First-principles data

Calculations on Ca3Mn(SO4)2(OH)6·3H2O [P63/mmc] with r²SCAN+U yield an electric field gradient (EFG) V_zz at calcium nuclei of -2.39 ×10²¹ V/m², an EFG asymmetry parameter η at the Ca site of 0.39, an absolute value of the nuclear quadrupole coupling constant of calcium of 2.36 MHz, a max. NQR freq. (Ca) of 0.497 MHz, an electric field gradient (EFG) V_zz at manganese nuclei of -0.159 ×10²¹ V/m² and an EFG asymmetry parameter η at the Mn site of 0.00.

With r²SCAN+rVV10, we obtain for C8H4F4N2O4 [C2/c] an electric field gradient (EFG) V_zz at nitrogen nuclei of -2.99 ×10²¹ V/m², an EFG asymmetry parameter η at the N site of 0.21, an absolute value of the nuclear quadrupole coupling constant of nitrogen of 1.48 MHz and a max. NQR freq. (N) of 1.19 MHz.

With r²SCAN+U+rVV10, we obtain for CsMgVBr6 [C2] an electric field gradient (EFG) V_zz at cesium nuclei of -6.83 ×10²¹ V/m², an EFG asymmetry parameter η at the Cs site of 0.03, an absolute value of the nuclear quadrupole coupling constant of cesium of 0.567 MHz, a max. NQR freq. (Cs) of 0.121 MHz, an electric field gradient (EFG) V_zz at magnesium nuclei of 0.138 ×10²¹ V/m² and an EFG asymmetry parameter η at the Mg site of 0.57.

With r²SCAN+rVV10, we obtain for MgCdSeS [P3m1] an electric field gradient (EFG) V_zz at selenium nuclei of -1.88 ×10²¹ V/m², an EFG asymmetry parameter η at the Se site of 0.00, an electric field gradient (EFG) V_zz at sulfur nuclei of 2.22 ×10²¹ V/m², an EFG asymmetry parameter η at the S site of 0.00, an absolute value of the nuclear quadrupole coupling constant of sulfur of 3.72 MHz and a max. NQR freq. (S) of 1.86 MHz.